Calculated properties

PET-OMat-S (machine-learned potential) run on ZrTaTi2Ge2Si6 (space group C2) finished: arithmetic mean of the Voigt and Reuss shear moduli = 97.18 GPa, Young's modulus (Voigt–Reuss–Hill average) = 235.1 GPa, isotropic Poisson ratio (VRH) = 0.209, polycrystalline longitudinal elastic wave velocity v_l = 6.575 km/s, polycrystalline shear wave velocity = 3.986 km/s, Debye characteristic temperature from elastic data = 526.9 K
PET-OMat-S (machine-learned potential) run on RuCo3GeSi3 (space group R3) finished: arithmetic mean of the Voigt and Reuss shear moduli = 93.74 GPa, Young's modulus (Voigt–Reuss–Hill average) = 242.6 GPa, C11 = 316.2 GPa, C12 = 129.8 GPa, C13 = 132.8 GPa, C33 = 344.8 GPa
PET-OMat-S (machine-learned potential) run on TiTaNbCo9 (space group Amm2) finished: arithmetic mean of the Voigt and Reuss shear moduli = 109.3 GPa, Young's modulus (Voigt–Reuss–Hill average) = 279.8 GPa
PET-MAD-S 1.6 (machine-learned potential) run on MgCu2TiTe4 (space group I-4) finished: arithmetic mean of the Voigt and Reuss shear moduli = 11.02 GPa, Young's modulus (Voigt–Reuss–Hill average) = 30.80 GPa, C11 = 60.52 GPa, C12 = 46.03 GPa, C13 = 45.64 GPa, C33 = 56.99 GPa